Simulation summary

[r2SCAN+rVV10] C₄H₉NO₃ in P2₁2₁2₁, No. 19: mean net atomic charge of C from Bader analysis = 0.64 e, mean net atomic charge of H from Bader analysis = 0.27 e, mean net atomic charge of O from Bader analysis = -1.26 e, mean net atomic charge of N from Bader analysis = -1.19 e
[r2SCAN] Sn₇In₂Ba₃ in R3̄m, No. 166, 119Sn Mössbauer spectrum: average Mössbauer isomer shift (IS) referenced to CaSnO₃ or SnO₂ = 2.51 mm/s
[r2SCAN] Cs₄PdP₂O₈ in P1̄, No. 2: main component Vzz of the EFG tensor at P = 4.09 ×10²¹ V/m², asymmetry parameter of the electric field gradient at P = 0.80
[r2SCAN+rVV10 shifted to the HSE06 gap] Ho₂Te₅O₁₃ in P1̄, No. 2: long-wavelength refractive index = 2.08, high-frequency dielectric constant ε∞ = 4.34, index of refraction at 589 nm = 2.15, long-wavelength refractive-index anisotropy = 0.062, birefringence at 589 nm = 0.070, Abbe number Vd = 25